We ran PBEsol on CsLaO6Zr2 (Pmc2_1) (temperature: 300) and found that its phonon thermal conductivity κph in the best heat-conducting direction at 300 K (Boltzmann transport, PBEsol functional) is 2.59 W/m·K, its average lattice thermal conductivity of the isotopically pure crystal at 300 K (BTE, PBEsol) is 2.29 W/m·K, its four-phonon scattering fraction for heat-carrying phonons at 300 K (BTE, PBEsol) is 11 % and its PBEsol BTE phonon MFP at 50% thermal conductivity accumulation at 300 K is 19.3 nm.
When Li4N4WZn (Pmmn) (temperature: 300) is calculated with PBEsol, the phonon thermal conductivity κph in the best heat-conducting direction at 300 K (Boltzmann transport, PBEsol functional) is 11.22 W/m·K, the average lattice thermal conductivity of the isotopically pure crystal at 300 K (BTE, PBEsol) is 9.66 W/m·K, the four-phonon scattering fraction for heat-carrying phonons at 300 K (BTE, PBEsol) is 5 %, the PBEsol BTE phonon MFP at 50% thermal conductivity accumulation at 300 K is 64.4 nm, the κL along a at 300 K (PBEsol, phonon BTE) is 11.22 W/m·K and the BTE-calculated LTC parallel to the b axis at 300 K using the PBEsol functional is 10.32 W/m·K.
When BiO4Ta (P2/c) (temperature: 300) is calculated with PBEsol, the phonon thermal conductivity κph in the best heat-conducting direction at 300 K (Boltzmann transport, PBEsol functional) is 3.16 W/m·K, the lattice thermal conductivity along the least conductive direction at 300 K (BTE, PBEsol) is 1.89 W/m·K, the ratio of κph in the most conductive direction to that in the least conductive (300 K, Boltzmann equation, PBEsol) is 1.67, the average lattice thermal conductivity of the isotopically pure crystal at 300 K (BTE, PBEsol) is 2.52 W/m·K, the average phonon broadening relative to frequency (PBEsol, T = 300 K) is 3.9 % and the PBEsol BTE phonon MFP at 50% thermal conductivity accumulation at 300 K is 5.8 nm.
We ran PBEsol on BiRhS (Pca2_1) (temperature: 300) and found that its phonon thermal conductivity κph in the best heat-conducting direction at 300 K (Boltzmann transport, PBEsol functional) is 17.54 W/m·K, its PBEsol lattice thermal conductivity along the least conductive direction at 300 K is 15.79 W/m·K, its PBEsol ratio of κph along the most conductive direction to κph along the least conductive at 300 K is 1.1, its average lattice thermal conductivity of the isotopically pure crystal at 300 K (BTE, PBEsol) is 16.65 W/m·K, its mean relative phonon linewidth at 300 K (BTE, PBEsol) is 0.5 % and its PBEsol BTE phonon MFP at 50% thermal conductivity accumulation at 300 K is 218.2 nm.
When GaO3Sc (C2/m) (temperature: 300) is calculated with PBEsol, the phonon thermal conductivity κph in the best heat-conducting direction at 300 K (Boltzmann transport, PBEsol functional) is 27.97 W/m·K, the lattice thermal conductivity along the least conductive direction at 300 K (BTE, PBEsol) is 13.67 W/m·K, the ratio of κph in the most conductive direction to that in the least conductive (300 K, Boltzmann equation, PBEsol) is 2.05, the average lattice thermal conductivity of the isotopically pure crystal at 300 K (BTE, PBEsol) is 19.14 W/m·K, the mean relative phonon linewidth at 300 K (BTE, PBEsol) is 1.1 % and the PBEsol BTE phonon MFP at 50% thermal conductivity accumulation at 300 K is 54.6 nm.